Calculated properties

Calculations on the (11-20) surface of LiO (space group P-6m2) (9.3 Å film) with PBEsol yield an ionisation energy of 3.80 eV. Calculations on the (101) surface of Rh5Cu (space group P4/mmm) (10.4 Å film) with HSEsol (remark: doubtful: it includes the strain energy of another functional's geometry) yield a γ_surf of 2.67 J m-2.